First-principles data

Crystal	System	Method	Remark	Integrated IR absorption intensity per cell, polarised along the surface normal [km/mol]
α-cristobalite SiO2(101) with 4.9 NH2 per nm²	band of the Si-N stretch of NH2 bonded to Si (3 modes per cell) at the reacting site before the step N-H* + Hf(NEtMe)4 → N-Hf(NEtMe)3* + HNEtMe, 1.6 nm² cell	r2SCAN+rVV10	not checked against measurements; one of several forms of this termination	150